{"compound": "PbSi7", "space_group": "P-43m", "method": "r2SCAN+rVV10", "cell volume per atom [Å^3/atom]": 22.0}